With rev-vdW-DF2, we obtain for PbIn<sub>2</sub>F<sub>4</sub> [I4/mmm] a hole mass (harmonic mean over directions) of 1.897 m_e.

Calculations on a neutral V<sub>N</sub> center (site 3 of 3) in ordered W<sub>0.875</sub>Mo<sub>0.125</sub>N [P2] (32-atom cell, chemical potentials of the pure elements) with DFT (PBEsol) yield a formation energy of 0.16 eV.

Calculations on ZrY<sub>14</sub>La [P4/mmm] with HSE06 hybrid DFT yield a density of states within about 0.4 eV of the Fermi level of 1.352 states/eV per atom.

Calculations on a Zr<sub>Ti</sub> center (next to 8 Al, 1 Ta and 3 Ti) in Al<sub>6</sub>TaTi<sub>5</sub> [Cmmm] (site fraction 1/15) with MACE-MPA-0 (machine-learned potential) yield a substitution energy of 0.14 eV.